Simulation summary

* CuPd(110) on TiO2(101) (rutile structure): r²SCAN+rVV10 with HSE06 band edges n-type SBH 0.69 eV
* interface between a-Zr0.7Er0.3O1.85 and 4H-SiC: r²SCAN with hybrid band edges (remark: a learned potential made the glass; this method failed a lab check: barrier for electrons; 4f levels left out) conduction band offset (insulator relative to the semiconductor) 0.434 eV